Hf3W3Al2C4 (P3m1, No. 156), Zr_Hf center (site 2 of 3), 1-in-12 replacement by PBEsol (remark: doubtful: the cells may differ in a second way, such as a distortion that only some of them made, so their differences needn't come from the stated change) → N(E) within ~0.4 eV of E_F 0.369 states/eV per atom
CrNbC2 (R-3m), neutral O interstitial, 28-atom cell by PBEsol → N(E) within ~0.4 eV of E_F 0.523 states/eV per atom, spin polarisation in the vicinity of the Fermi level 26.16 %, net spin magnetisation per cell 9.6 Bohr magnetons, largest local magnetic moment (spin contribution) 1.528 Bohr magnetons
Hf3Nb2Al3 (P63/mcm, No. 193), Sc_Nb center, x_Sc = 25% by AM05 → N(E) within ~0.4 eV of E_F 0.830 states/eV per atom
SnGeSi (P3m1, No. 156) by PW91 → N(E) within ~0.4 eV of E_F 0.058 states/eV per atom
rock salt aluminum antimonide (Fm-3m, No. 225) by PBEsol (remark: doubtful) → N(E) within ~0.4 eV of E_F 0.494 states/eV per atom
MnZn5O6 (P3m1), Ga substituting for Zn (site 4 of 5), 6.67% Ga by PBE (remark: doubtful) → N(E) within ~0.4 eV of E_F 0.064 states/eV per atom, spin polarisation in the vicinity of the Fermi level 37.45 %
Ba2FeNbO6 (barium iron niobate) (P4/mmm, No. 123), Cu_i^{0} center, 30-atom supercell by r2SCAN (remark: not the ground state) → N(E) within ~0.4 eV of E_F 0.171 states/eV per atom, spin polarisation in the vicinity of the Fermi level -55.96 %, net spin magnetisation per cell 13.61 Bohr magnetons, largest local magnetic moment (spin contribution) 3.683 Bohr magnetons
MnSb2Se4 (P-1, No. 2), V_Mn^{0} center (site 2 of 2), 28-atom supercell by optB86b-vdW (remark: not the ground state) → N(E) within ~0.4 eV of E_F 0.253 states/eV per atom, net spin magnetisation per cell 13.01 Bohr magnetons, largest local magnetic moment (spin contribution) 4.027 Bohr magnetons
InBSb2 (P-4m2, No. 115), Ge_In center, 1-in-8 replacement by PBEsol (remark: doubtful) → N(E) within ~0.4 eV of E_F 0.211 states/eV per atom
Sc6CdIn (P-6m2, No. 187) by PBEsol (remark: doubtful) → N(E) within ~0.4 eV of E_F 1.350 states/eV per atom
SnO, In substituting for Sn in a sheet, 25% In by PBE (remark: doubtful: the average over energy may be far from the value at the Fermi level itself, and can even change the other way) → N(E) within ~0.4 eV of E_F 0.355 states/eV per atom
Ru5GeSi4 (R-3m, No. 166) by PBEsol → N(E) within ~0.4 eV of E_F 0.172 states/eV per atom
NiAs (nickel arsenide) (Cmc21, No. 36) by r2SCAN → N(E) within ~0.4 eV of E_F 0.488 states/eV per atom
TiMoTe4 (P-6m2, No. 187) by LDA → N(E) within ~0.4 eV of E_F 0.444 states/eV per atom
TaMoC2 (P-6m2, No. 187), V_Ta^{0} center, 36-atom supercell by r2SCAN → N(E) within ~0.4 eV of E_F 0.430 states/eV per atom
SnGe (P3m1, No. 156) by PBEsol → N(E) within ~0.4 eV of E_F 0.144 states/eV per atom